{"compound": "α-cristobalite SiO2(101) with 4.9 single silanols per nm²", "system": "band of the O-H stretch of weakly hydrogen-bonded OH bonded to Si (one mode per cell) at the reacting site after the step O-H* + Mo(NMe2)4 → O-Mo(NMe2)3* + HNMe2, 1.6 nm² cell", "method": "rev-vdW-DF2", "remark": "the product may have lower forms", "mean bond distance of the stretching bonds [angstrom]": 0.978}